With r²SCAN, we obtain for CuZnGaSe3 (space group Cm, #8) an average on-site IFC (Cu) of 66 N/m, an average on-site IFC (Zn) of 98 N/m, an average on-site IFC (Ga) of 149 N/m and an average on-site IFC (Se) of 143 N/m.